Calculated properties

trigonal SrAg2Se2 (P-3m1) by AK13 → mean electronic dielectric constant ε∞ 5.896, static refractive index n(0) averaged over directions 2.428
triclinic lithium niobate (P-1) by PBEsol → mean electronic dielectric constant ε∞ 4.199, static refractive index n(0) averaged over directions 2.049; vs experiment: LiNbO3 (R3c): electronic permittivity = 4.5 (single crystal, at 1060 nm, square of refractive index at 1.06 um), refractive index = 2.3 (at 515 nm)
α-Ga4GeO8 by r2SCAN+D3(BJ)-ATM → mean electronic dielectric constant ε∞ 3.620, static refractive index n(0) averaged over directions 1.903
orthorhombic Sr2HfSe4 (Pbam) by r2SCAN+D3(BJ) → mean electronic dielectric constant ε∞ 6.174, static refractive index n(0) averaged over directions 2.485
triclinic Cd2Mg3ZnTe6 (P1) by r2SCAN → mean electronic dielectric constant ε∞ 6.118, static refractive index n(0) averaged over directions 2.474
ZrSn5N8 (R-3m) by PBEsol (remark: doubtful) → mean electronic dielectric constant ε∞ 8.838, κl,avg (300 K) 21.31 W/m-K, basal-plane (⊥ c) lattice thermal conductivity at room temperature 20.75 W/m-K, c-axis component of the lattice thermal conductivity tensor at room temperature 22.42 W/m-K, average κL at room temperature (isotopically pure) 21.95 W/m-K, static refractive index n(0) averaged over directions 2.973
rhombohedral potassium hydrosulfide (R3m) by r2SCAN → mean electronic dielectric constant ε∞ 2.715, static refractive index n(0) averaged over directions 1.648, signed birefringence (nε − nω) -0.055
KNaYScTe4 (P2/m) by PBEsol (remark: doubtful) → mean electronic dielectric constant ε∞ 8.109, static refractive index n(0) averaged over directions 2.848
orthorhombic Bi4TeSO12 (C222) by PBEsol → mean electronic dielectric constant ε∞ 5.785, static refractive index n(0) averaged over directions 2.405
rhombohedral ordered Mg0.4Cd0.2Zn0.4O (R3m) by PBEsol (remark: doubtful) → mean electronic dielectric constant ε∞ 4.884, static refractive index n(0) averaged over directions 2.210
orthorhombic RbAuSe (Cmcm) by r2SCAN → mean electronic dielectric constant ε∞ 4.378, static refractive index n(0) averaged over directions 2.092
rhombohedral CaIn2TiO6 (R3), at 9 GPa by r2SCAN+D3(BJ) → mean electronic dielectric constant ε∞ 4.498, static refractive index n(0) averaged over directions 2.121, signed birefringence (nε − nω) -0.087